Calculated properties

a free-standing (-101) slab of monoclinic (P21/c) ZrO2 with 8 cation layers (with 3 × (O replaced by 2 F) on each face per 35 Å² cell) was studied in r2SCAN+rVV10 (remark: not checked against measurements), where its mean bond length in cation layer 1 (counted from the surface, mean of both faces) equals 2.045 Å, its mean bond length in cation layer 2 (counted from the surface, mean of both faces) equals 2.155 Å, its mean bond length in cation layer 3 (counted from the surface, mean of both faces) equals 2.142 Å and its mean bond length in cation layer 4 (counted from the surface, mean of both faces) equals 2.143 Å.
a free-standing (-101) film of 8 cation layers cut from monoclinic (P21/c) HfO2 (with 1 NH3 taken up on each face per 35 Å² cell) was studied in r2SCAN+rVV10 (remark: not checked against measurements; sensitive to the arrangement of H), where its mean bond length in cation layer 1 (counted from the face with the higher vacuum level) equals 2.094 Å, its mean bond length in cation layer 2 (counted from the face with the higher vacuum level) equals 2.125 Å, its mean bond length in cation layer 3 (counted from the face with the higher vacuum level) equals 2.126 Å, its mean bond length in cation layer 4 (counted from the face with the higher vacuum level) equals 2.125 Å, its mean bond length in cation layer 5 (counted from the face with the higher vacuum level) equals 2.126 Å and its mean bond length in cation layer 6 (counted from the face with the higher vacuum level) equals 2.127 Å.
a slab model of the orthorhombic Pca21 Hf0.5Zr0.5O2 (100) surface (free-standing, 6 cation layers) (polar axis c, Hf and Zr in alternate planes, in-plane lattice relaxed, with areas as cut, bare, faces named by its polarization as cut) was studied in r2SCAN+rVV10 (remark: not checked against measurements; the film left that phase as it relaxed, and what it became depends on the search), where its mean bond length in cation layer 1 (counted from the polarization's positive face) equals 2.068 Å, its mean bond length in cation layer 2 (counted from the polarization's positive face) equals 2.119 Å, its mean bond length in cation layer 3 (counted from the polarization's positive face) equals 2.132 Å, its mean bond length in cation layer 4 (counted from the polarization's positive face) equals 2.132 Å, its mean bond length in cation layer 5 (counted from the polarization's positive face) equals 2.119 Å and its mean bond length in cation layer 6 (counted from the polarization's positive face) equals 2.068 Å.
free-standing TiO2 in the rutile structure (P42/mnm, (101) slab, thickness = 3 cation layers) (bare) was studied in r2SCAN+rVV10 (remark: not checked against measurements), where its mean bond length in cation layer 1 (counted from the surface, mean of both faces) equals 1.884 Å and its mean bond length in cation layer 2 (counted from the surface, mean of both faces) equals 1.947 Å.